Simulation summary

- Ge7Si7C2 (Cm), neutral Si interstitial, 32-atom cell, from the pure elements: optB88-vdW (remark: doubtful: it includes the strain energy of another functional's geometry) ΔEf 1.69 eV
- CoNi7 (Fm-3m, cubic): DFT-r2SCAN density of states N(E) averaged over approximately EF ± 0.4 eV 1.001 states/eV per atom, spin polarisation of the electronic states near the Fermi level -74.85 %, maximum site-projected spin moment 1.940 μB